Sc2CoVO6 (R3) was studied in hybrid DFT (HSE06) (remark: doubtful), where its maximum atom-resolved spin moment equals 2.694 Bohr magnetons. Within r²SCAN+D3(BJ), C4Br2F6Te (C2/c) is found to have a crystal density of 3.132 g/cm^3, a mean nearest-neighbour distance of 1.589 Å, a cell length a of 9.403 Å, a lattice parameter b of 11.47 Å, a lattice parameter c of 9.165 Å and a conventional-cell β of 105.3 °. ScPtAuCu (Pmmm) was studied in HSE12s, where its density of states N(E) averaged over approximately EF ± 0.2 eV equals 0.484 states/eV per atom and its mean Fermi speed equals 5.397 10⁵ m/s. Within DFT-PBEsol, K3In2Br5 (I4/mmm) (-3.6% equibiaxial strain in (100)) is found to have a directionally averaged hole effective mass (harmonic mean) of 0.386 mₑ, an elastic strain energy of 9.198 meV atom⁻¹ and an average in-plane stress (tensile positive) of -1.216 GPa. HfZr2N (Immm) (+0.75% equibiaxial strain in (001)) was studied in DFT (r2SCAN), where its cell length a equals 3.378 Å, its lattice parameter b equals 4.402 Å, its lattice parameter c equals 9.831 Å, its crystal density equals 8.518 g/cm^3, its mean nearest-neighbour distance equals 2.238 Å and its minimum first-shell distance around Zr equals 2.274 Å. Within DFT-PBEsol, ScNbMnFe (F-43m) (remark: without LO-TO splitting) is found to have a highest phonon wavenumber at q = 0 (without LO–TO splitting) of 295 cm-1. Within PET-OMat-S (machine-learned potential), GePbC2 (P3m1) is found to have a volume per atom of 16 A^3/atom. YPt2Sb (P63/mmc) was studied in PET-OMat-S (machine-learned potential), where its c44 equals 50.08 GPa, its νH equals 0.346, its longitudinal sound velocity vl (polycrystalline) equals 3.767 km/s, its transverse sound velocity vt of the polycrystalline aggregate equals 1.828 km/s and its Debye temperature from elastic constants equals 223.0 K.